{"formula": "Ho4Sb3", "sg": "I4/mmm, #139", "xc": "r²SCAN", "ω_log (r2SCAN) [meV]": 10.0, "intrinsic London penetration depth calculated with r²SCAN [nm]": 95, "ξ_clean (r²SCAN) [nm]": 1619, "λ⟨ω²⟩ (r2SCAN) [meV²]": 54}
{"formula": "Rb7Th2Se9", "sg": "P2/m, #10", "xc": "the Bethe-Salpeter equation (on r²SCAN's bands)", "lowest singlet exciton binding energy from the Bethe–Salpeter equation [eV]": 1.129, "energy difference ΔE between the first non-dark singlet state and the lowest singlet state [meV]": 0.000, "exciton singlet–triplet splitting [meV]": 490.1}
{"formula": "rock-salt YTe", "xc": "r²SCAN", "magnetic moment [μB/atom]": 0.00}
{"formula": "Mg2InSbN4", "sg": "I-42m, #121", "case": "temperature: 300", "xc": "r²SCAN", "phonon thermal conductivity along the c axis at 300 K from r2SCAN Boltzmann transport calculations [W/m·K]": 46.24}